DFT results

When ordered Al0.25Ga0.75P0.5As0.5 (No. 160) is calculated with GFN1-xTB (tight binding), the volume is 23 Å³/atom.